First-principles data

We ran PBEsol ΔSCF on r2SCAN+rVV10 geometries on a Ti atom (bonded to 4 N, and to Ir of the surface) of intact adsorbed Ti(NMe2)4 on pristine Ir(111) (coverage 0.98 per nm²) (remark: not checked against measurements; less sure for a transition metal in a compound) and found that its core-level Ti 2p3/2 binding-energy shift (relative to Ti bonded to 4 N in gaseous Ti(NMe2)4, after adding the adsorbate-free surface's work function) is 0.38 eV.